TASK gives Nb3TeCl7 (space group P3m1, trigonal) a reciprocal of the direction-averaged inverse hole effective mass of 3.961 m_0. DFT (PBEsol) predicts that CsHS (space group P2_1/m, monoclinic) (constrained to the CsHSe lattice) has a reciprocal of the direction-averaged inverse hole effective mass of 1.232 m_0.